Task: estimate the transition-state theory on r²SCAN+rVV10 result for the reaction Sn-O + H2 → Sn-H + H-O of one molecule with one Sn-O bond in amorphous ZnSnO₃ network (for one 1.96 Å bond chosen for a low-energy transition state, attacked Sn bonded to 5 O, leaving O bonded to 2 Zn and 1 Sn at 104° and 124° to that bond) (remark: not checked against measurements; a learned potential made the glass; the search is unsure in glasses with a metal; reducing the cations instead may be far more favourable; the attacked bond doesn't fully break; the energy may include a settling of the glass; a higher saddle may lie on the way; no tunnelling or back reaction).
Answer: reaction rate per bond at 400 °C in equilibrium with a gas reservoir at 1 bar (log10 of the value in s⁻¹) -1.9 and reaction rate per bond at 900 °C in equilibrium with a gas reservoir at 1 bar (log10 of the value in s⁻¹) 1.8

Task: estimate the transition-state theory on r²SCAN+rVV10 result for the reaction Si-O + NH3 → Si-NH2 + H-O of one molecule with one Si-O bond in densified amorphous SiO2 (at one 1.63 Å bond picked for a low product, with the attacked Si bonded to 4 O, and the leaving O to 2 Si at an angle of 138° to the bond) (remark: not checked against measurements; the glass is a bond-switching model; other bonds change too; may be several orders of magnitude too high; no tunnelling or back reaction).
Answer: reaction rate per bond at 25 °C in equilibrium with a gas reservoir at 1 bar (log10 of the value in s⁻¹) -16.0

Q: What does transition-state theory on r²SCAN+rVV10 give for the reaction Ge-Ge + H2 → Ge-H + H-Ge of one molecule with one Ge-Ge bond in amorphous GeSe network (at a 2.55 Å bond chosen as representative, where the Ge under attack is bound to 2 Se and 2 Ge and the departing Ge to 3 Se and 1 Ge, the latter's back bonds at 105°, 115° and 132° to the bond) (remark: not checked against measurements; a learned potential made the glass; other bonds change too; includes a lasting rearrangement of the glass; a higher saddle may lie on the way; no tunnelling or back reaction)?
A: The reaction rate per bond at 400 °C in equilibrium with a gas reservoir at 1 bar (log10 of the value in s⁻¹) is -5.5 and the reaction rate per bond at 900 °C in equilibrium with a gas reservoir at 1 bar (log10 of the value in s⁻¹) is -0.4.

Q: What does transition-state theory on r²SCAN+rVV10 give for the reaction Ti-O + NH3 → Ti-NH2 + H-O of one molecule with one Ti-O bond in amorphous SrTiO₃ network (at one 1.77 Å bond of the attacked TiO5 unit, selected for low transition-state energy, the leaving O bound to 1 Ti and 3 Sr at 91°, 100° and 147° from the bond) (remark: not checked against measurements; a learned potential made the glass; other bonds change too; the search is unsure in glasses with a metal; the attacked bond doesn't fully break; no tunnelling or back reaction)?
A: The reaction rate per bond at 400 °C in equilibrium with a gas reservoir at 1 bar (log10 of the value in s⁻¹) is 0.8 and the reaction rate per bond at 900 °C in equilibrium with a gas reservoir at 1 bar (log10 of the value in s⁻¹) is 2.4.

Task: estimate the transition-state theory on r²SCAN+rVV10 result for the reaction Si-O + NH3 → Si-NH2 + H-O of one molecule with one Si-O bond in amorphous La₂Si₂O₇ network (at one 1.63 Å bond of the attacked SiO4 unit, selected for low transition-state energy, the leaving O bound to 1 Si and 2 La at 100° and 130° from the bond) (remark: not checked against measurements; a learned potential made the glass; other bonds change too; the search is unsure in glasses with a metal; the highest of 3 saddles; rough, as the saddle's unstable mode wasn't resolved; includes a lasting rearrangement of the glass; no tunnelling or back reaction).
Answer: reaction rate per bond at 400 °C in equilibrium with a gas reservoir at 1 bar (log10 of the value in s⁻¹) 1.6 and reaction rate per bond at 900 °C in equilibrium with a gas reservoir at 1 bar (log10 of the value in s⁻¹) 3.2

Task: estimate the transition-state theory on r²SCAN+rVV10 result for the reaction Si-O + NH3 → Si-NH2 + H-O of one molecule with one Si-O bond in amorphous Zn₂SiO₄ network (for cleavage of one 1.65 Å bond chosen for its low final-state energy, with attack on Si bound to 4 O and the leaving O bridging 1 Si and 2 Zn at 119° and 123° to the cleaved bond) (remark: not checked against measurements; a learned potential made the glass; other bonds change too; may be several orders of magnitude too high; the search is unsure in glasses with a metal; rough, as the saddle's unstable mode wasn't resolved; no tunnelling or back reaction).
Answer: reaction rate per bond at 25 °C in equilibrium with a gas reservoir at 1 bar (log10 of the value in s⁻¹) -24.7

Q: What does transition-state theory on r²SCAN+rVV10 give for the reaction Si-O + NH3 → Si-NH2 + H-O of one molecule with one Si-O bond in amorphous TiSi₂O₆ network (local geometry of one site picked for a low-energy final state: 1.61 Å bond from the attacked Si (4 O ligands) to the leaving O (bound to 1 Si and 1 Ti, 159° apart)) (remark: not checked against measurements; a learned potential made the glass; other bonds change too; may be several orders of magnitude too high; the search is unsure in glasses with a metal; the highest of 3 saddles; rough, as the saddle's unstable mode wasn't resolved; includes a lasting rearrangement of the glass; no tunnelling or back reaction)?
A: The reaction rate per bond at 25 °C in equilibrium with a gas reservoir at 1 bar (log10 of the value in s⁻¹) is 3.5.

Q: What does transition-state theory on r²SCAN+rVV10 give for the reaction Si-O + NH3 → Si-NH2 + H-O of one molecule with one Si-O bond in amorphous Hf2Si2O5N2 (at one 1.59 Å bond picked for a low transition state, with the attacked Si bonded to 3 O and 1 N, and the leaving O to 1 Si and 1 Hf at an angle of 132° to the bond) (remark: not checked against measurements; a learned potential made the glass; other bonds change too; the search is unsure in glasses with a metal; the highest of 3 saddles; rough, as the saddle's unstable mode wasn't resolved; no tunnelling or back reaction)?
A: The reaction rate per bond at 400 °C in equilibrium with a gas reservoir at 1 bar (log10 of the value in s⁻¹) is -1.7 and the reaction rate per bond at 900 °C in equilibrium with a gas reservoir at 1 bar (log10 of the value in s⁻¹) is 2.1.

Task: estimate the transition-state theory on r²SCAN+rVV10 result for the reaction Si-H + NH3 → Si-NH2 + H2 of one molecule with one Si-H bond in a-Si:H with 10 at.% H (H₁₂Si₁₀₈ model) (reacting bond 1.5 Å long, chosen for a low transition-state energy, attacked atom Si bonded to H (1.50 Å) and three Si (2.35, 2.36, 2.38 Å), leaving atom H bonded to 1 Si) (remark: not checked against measurements; a learned potential made the glass; other bonds change too; some cells of the glass have a lower form; the highest of 2 saddles; rough, as the saddle's unstable mode wasn't resolved; no tunnelling or back reaction).
Answer: reaction rate per bond at 400 °C in equilibrium with a gas reservoir at 1 bar (log10 of the value in s⁻¹) -2.5 and reaction rate per bond at 900 °C in equilibrium with a gas reservoir at 1 bar (log10 of the value in s⁻¹) 0.9

Task: estimate the transition-state theory on r²SCAN+rVV10 result for the reaction Se-Se + CH3OH → Se-OCH3 + H-Se of one molecule with one Se-Se bond in amorphous GeSe₂ network (typical homopolar bond of 2.35 Å, target Se with 1 Se and 1 Ge neighbours, departing Se with 1 Se and 1 Ge neighbours, making 97° with the bond) (remark: not checked against measurements; a learned potential made the glass; may be several orders of magnitude too high; includes a lasting rearrangement of the glass; no tunnelling or back reaction).
Answer: reaction rate per bond at 25 °C in equilibrium with a gas reservoir at 1 bar (log10 of the value in s⁻¹) -30.1

Q: What does transition-state theory on r²SCAN+rVV10 give for the reaction Al-N + NH3 → Al-NH2 + H-N of one molecule with one Al-N bond in amorphous Al₃O₃N network (at a representative 1.91 Å Al–N bond, with the attacked Al coordinated by 1 O and 3 N, and the leaving N by 4 Al at 87°, 113° and 114° to that bond) (remark: not checked against measurements; a learned potential made the glass; other bonds change too; may be several orders of magnitude too high; the search is unsure in glasses with a metal; the attacked bond doesn't fully break; no tunnelling or back reaction)?
A: The reaction rate per bond at 25 °C in equilibrium with a gas reservoir at 1 bar (log10 of the value in s⁻¹) is -52.7.